Calculated properties

* the aqueous cleavage of the Ge-O bond of Ge(OH)F2-OSiH3 (a cluster model of SiGe's oxide) by HF with H3O⁺, 3 further explicit waters, etchant at 1 mol/L, its parts already together, associative path: r2SCAN-D4/SMD//B3LYP-D4 (remark: this method missed its lab check) ΔG of the reactant complex vs. separated reactants (25 °C) 27.2 kJ/mol, ΔG(INT1, adduct) at 25 °C relative to separated reactants 0.0 kJ/mol, Gibbs free energy of TS2 (Ge–O bond formation with H transfer) relative to the separated reactants at 25 °C 19.4 kJ/mol, G(INT2, adduct) − G(separated reactants) at 25 °C -17.9 kJ/mol, ΔG(separated reactants → adduct IM3) at 25 °C -8.0 kJ/mol, G_rel of the 4th TS (Ge–O bond-breaking step, 25 °C, separated reactants as reference) 25.4 kJ/mol
* Ge, complex formed by an aluminum substitutional and an indium substitutional, net magnetization 0 μB (q = 0), 1 μB (q = -1): HISS (remark: the pair isn't bound at some charges; such values missed their lab check) reorganisation energy λ for q = 0, starting at the q = -1 equilibrium geometry 0.15 eV, Huang–Rhys factor for lattice relaxation after the charge-state change -1 → 0, evaluated in charge state 0 9.8, effective vibrational energy ħΩ of the charge 0 state along the 0/-1 configuration coordinate 15 meV, reorganisation energy λ for q = -1, starting at the q = 0 equilibrium geometry 0.24 eV, Huang–Rhys factor for lattice relaxation after the charge-state change 0 → -1, evaluated in charge state -1 11, effective vibrational energy ħΩ of the charge -1 state along the 0/-1 configuration coordinate 21 meV
* gas-phase protolysis Ni(CH2CHCH2)Cp + HN(CH3)2 → Ni(N(CH3)2)Cp + CH3CHCH2: transition-state theory with Eckart tunneling on r2SCAN-D4//ωB97X-D3(BJ) (remark: the same calculation in ωB97M-V missed its lab check on rates; needs a change of spin, so may be far slower) triplet-channel log₁₀[k_∞(100 °C)/(cm³ molecule⁻¹ s⁻¹)] -26.5, triplet-channel log₁₀[k_∞(200 °C)/(cm³ molecule⁻¹ s⁻¹)] -23.8, triplet-channel log₁₀[k_∞(300 °C)/(cm³ molecule⁻¹ s⁻¹)] -22.0, triplet-channel log₁₀[k_∞(400 °C)/(cm³ molecule⁻¹ s⁻¹)] -20.7
* dissociation of adsorbed RhCl(CO)2 to adsorbed RhCl(CO) and CO on the Rh(111) surface with CH3 preadsorbed at a coverage of 6.0 nm⁻², slab area 1.01 × 10⁻¹⁴ cm² per cell: harmonic transition-state theory on r2SCAN+rVV10//rev-vdW-DF2 (remark: the same calculation in rev-vdW-DF2 missed its lab check on clean surfaces' barriers; the barrier may be too high, as the path starts above the reactants' lowest state; the layer rearranges into a higher form than its reference, and a lower one may exist; the search may have missed a lower arrangement of the layer; any barrier to entering the layer is left out; the slab's lower magnetic state isn't used; may be too fast, as any rise to the separated fragments isn't counted) log10 of the unblocked reaction probability per gas-surface encounter at 300 °C (no blocking by the layer) 0.0
* anatase TiO2 [I41/amd], vacancy of Ti, net spin 1 μB at charge -3 and 0 μB at charge -4: DD-r2SCAN (remark: one charge is never the lowest (negative U)) configuration coordinate displacement ΔQ for the -3/-4 transition 2.33 amu^½ Å, largest single-atom relaxation between charge states -3 and -4 0.19 Å
* gaseous AsMe2(NEtMe), name: (ethylmethylamino)dimethylarsine: binary-encounter-Bethe (BEB) theory on G0W0 levels//ωB97X-D3(BJ) (remark: not checked against measurements) total cross section for ionization by electron impact at 10 eV 0.560 Å², total cross section for ionization by electron impact at 12 eV 1.45 Å², total cross section for ionization by electron impact at 15 eV 3.70 Å², total cross section for ionization by electron impact at 20 eV 8.83 Å², total cross section for ionization by electron impact at 30 eV 16.0 Å², total cross section for ionization by electron impact at 50 eV 21.5 Å²
* ordered Ga0.5Al0.5Sb [P-4m2, tetragonal], antimony-site bismuth, atomically ordered alloy: DD-RSH-CAM only thermodynamically stable charge state 0.00 e
* AlN, complex formed by nitrogen-site carbon and nitrogen-site carbon, charge -1, spin 1/2, about Cs symmetry, nucleus: Al with 3 N at 1.90 to 1.91 Å and 1 C at 1.96 Å, 4.71 Å from the atom with the most spin: DD-PBE0 on HSE06 geometries (remark: the isotropic part lacks core polarization) isotropic hyperfine parameter a for ²⁷Al 66.4 MHz, axial part b of the aluminum-27 hyperfine interaction (A∥ = A_iso + 2b) 10.3 MHz
* O_i in a-In-Ga-O (In:Ga = 1:2), site hosting a peroxo group at defect charge 0, each O bound to two Ga (1.91, 1.94 Å for one and 1.99, 2.03 Å for the other), Fermi level at the bottom of the conduction band, with respect to 1/2 O2: HSE06 (relaxed in HSE06) (remark: a learned potential made the glass; not checked against measurements, and a related check on crystals missed; one site in one model; includes a lasting rearrangement of the glass) E_form, charge state -1 0.31 eV, E_form, charge state -2 -1.24 eV
* Al7BN8 [Cm, monoclinic], boron-site iron, atomically ordered alloy: DD-RSH-CAM closest iron–nitrogen distance, charge state -3 2.07 Å, displacement of Fe from the lattice site in charge state -3 0.10 Å
* Ir(hfac)(CO)2 adsorbed on Ir(211) precovered with 5.5 H per nm², 1.82 nm² cell, hfac: hexafluoroacetylacetonate: rev-vdW-DF2 nearest-neighbor distance from adsorbate Ir to surface Ir 2.67 Å, smallest bond length between C of the adsorbate and Ir of the surface 2.02 Å, smallest bond length between O of the adsorbate and Ir of the surface 2.05 Å, longest Ir-C bond length in the adsorbate 2.09 Å, longest C-O bond length in the adsorbate 1.33 Å, longest carbon-carbon bond length in the adsorbate 1.56 Å
* adsorbed SiHCl3 on the Ni-terminated δ-phase Ni2Si(100) slab (lattice parameters b < a < c) with a preadsorbed Cl coverage of 5.7 nm⁻², slab area 1.05 × 10⁻¹⁴ cm² per cell: r2SCAN+rVV10//rev-vdW-DF2 (remark: the same calculation in rev-vdW-DF2 missed its lab check on clean surfaces; an adsorbed state may be short-lived; it may split as it lands) shift in adsorption energy vs. the clean surface (positive if weaker) 0.63 eV
* monolayer MoS2, with one top S in 16 missing, etch step SF4(g) → F (on 3 Mo) + SF3 (near the surface, with no covalent bond to it) (SF4 breaking its S-F bond), 1.40 nm² cell: r2SCAN+rVV10 (remark: charges from the smooth valence density) total QTAIM charge of the gas-derived atoms at the transition state -0.14 e
* one adsorbed Ir atom on an Nb(110) substrate: r2SCAN+rVV10 d_TS(ad–Nb), shortest, lowest-barrier hop 2.40 Å, h_TS of the easiest hop (zero at the clean surface's outermost atom) 1.79 Å, Bader charge at the transition state of the lowest-barrier hop -1.12 e, absolute value of the Hirshfeld-projected spin moment on the adatom, easiest-hop TS 0.00 μB
* H-terminated Si(110) (one H per surface Si atom), etch step Cl2(g) → Cl (on the site's neighbour Si) + Cl (on the site's own Si), with the surface's Si-Si parted (the first reaction of Cl2 near the Si-Si back bond of (*Si)(*SiH)2SiH), simulation box with 1.25 nm² in-plane area: rev-vdW-DF2//r2SCAN+rVV10 (remark: not checked against measurements) binding energy of the reactant to the surface (negative if bound) -0.24 eV, energy of the product state with respect to the non-interacting reactants -2.37 eV
* Nb(CH3)3Cl2 + HI → Nb(CH3)3ClI + HCl (gas-phase protonolysis): PBE0-D3(BJ)//ωB97X-D3(BJ) (remark: the same calculation in ωB97M-V missed its lab check on transition metals' reaction enthalpies) ΔH_rxn at 298 K 14.9 kJ/mol